Calculated properties

trigonal zinc tetracyanoborate (P-3m1) by HSE06 hybrid DFT => high-frequency dielectric constant 2.41, optical index n 1.55, birefringence magnitude 0.011, reflectivity below the band gap 0.047, optical polarizability 21.7 Å³ per formula unit
NaBN2H6 (P21/c) by r2SCAN meta-GGA => strongest IR peak position 2320 cm^-1, intensity of the strongest IR band 527 km/mol, ΣI_IR 3169 km/mol, max. polar LO freq. 3490 cm^-1